Computed values

Compound, Space group, Case, Theory, Remark, Result
Au2Ta12N11, "P63/mmc, hexagonal", -, DFT (r2SCAN), -, volume 11.6 Å³/atom
CoGa2, "Fddd, orthorhombic", -, r2SCAN+rVV10, -, volume 13.1 Å³/atom
Zr4N5, "C2/m, monoclinic", He interstitial defect, DFT (r2SCAN), -, binding energy of one added He atom -0.68 eV; volume that one added He atom takes up 1.6 Å³; change of the cell's net moment with one He atom added 0.00 μB
(110) LiMg2AlTe4 surface, "I-42m, tetragonal", against: water, "HSE06, as a correction to r2SCAN+rVV10", about 0.4 eV less on a face of like energy, ionisation energy by HSE06 6.29 eV; electron affinity by HSE06 2.94 eV
MgV2Si4O10(OH)F, "P-1, triclinic", -, r2SCAN+U, -, largest atomic moment 2.22 μB; magnetisation 0.00 T; lead of parallel spins over the best other order -113 meV per magnetic atom
NbRe2Al, "Fm-3m, cubic", -, DFT (r2SCAN), -, volume 15.2 Å³/atom
(101) Cu2VO4 surface, "I41/amd, tetragonal", -, DFT (r2SCAN), -, surface energy 0.80 J/m2
La2BeAl2O7, "P-421m, tetragonal", -, DFT (r2SCAN), -, volume 12.8 Å³/atom